First-principles data

Sc3Si5 on Si, 1/3 Al in plane 1, doped to 3 × 10²⁰ cm⁻³ | DFT (PBEsol) | work of separation 2.79 J/m² | Fermi level's depth in the slab's own bands 0.00 eV